Calculated properties

According to r2SCAN+U, LiMoO2 in I41/amd has a formation enthalpy of -2.06 eV/atom. At the DFT-r2SCAN level, NaOsSiO6 in P312 shows a net magnetic moment μ of 0.00 Bohr magnetons per atom. According to DFT-PBE, CoRhAs in Pnma has a formation enthalpy of -0.29 eV/atom. According to DFT-r2SCAN, NaBaBi in F-43m has a net magnetic moment μ of 0.00 Bohr magnetons per atom.